Task: estimate the r²SCAN result for an O atom (bonded to 1 In, 1 Ga and 1 Zn at 1.79 to 2.16 Å) in a-InGaZnO4 obtained at a quenching rate of 270 K ps⁻¹ (defect-free, quenched sample 2) (remark: such values missed their lab check; a learned potential made the glass).
Answer: C_Q(¹⁷O) -4.05 MHz and EFG asymmetry parameter η 0.82